Al4CaS7 [Pmn2_1], V_Al, 4b site (0.25, 0.84, 0.73) | HSE06 | (1-/3-) thermodynamic transition level above the valence band edge: 2.68 eV | (1-/3-) thermodynamic transition level below the conduction band edge: 1.84 eV
KTm2Cu3Se5 [Cmcm], neutral Cu vacancy, site 8f at 0 0.42 0.53, Cu-rich | r2SCAN | defect formation enthalpy ΔHf: 0.1 eV